Calculated properties

r²SCAN+rVV10 run on Pt(111) (clean surface), surface Pt atom (bonded to 9 Pt, and to Cl of the adsorbate; level with the adsorbate-free surface's top heavy atom; one of 3 alike) beside reacted Si2Cl6 (split into Cl3Si (on Pt), Cl2Si (on Pt) and Cl (on Pt)), adsorbed at an areal density of 0.94/nm² (remark: other products may be lower) finished: minimum Pt–Pt bond length = 2.69 Å, maximum bond distance r_max(Pt–Pt) = 2.97 Å, d(Pt–Cl_ads) = 2.46 Å